First-principles data

| crystal | symmetry | method | result |
|---|---|---|---|
| Pd2GaBi | Pmmn | r2SCAN meta-GGA | mean Bader atomic volume of palladium 19.0 Å^3; mean Bader atomic volume of gallium 14.1 Å^3; mean Bader atomic volume of bismuth 25.0 Å^3 |
| SrNi2(PO4)2·2H2O | C2/m | r2SCAN+U | VB1–VB2 splitting in the spin channel of the VBM 0.23 eV |
| Co₃MnY₂ | P6₃/mmc, No. 194 | r2SCAN meta-GGA | V/N 16.4 Å^3/atom |
| AtCa₂N | P6₃/mmc, No. 194 | r2SCAN shifted to the HSE06 gap + spin-orbit coupling | static index of refraction (electronic only) 2.41; ε∞ 5.81; refractive index at a wavelength of 589 nm 2.60; optical anisotropy Δn in the long-wavelength limit 0.072; birefringence at 589 nm 0.106; direct optical absorption onset E_onset at 1 μm⁻¹ 2.78 eV |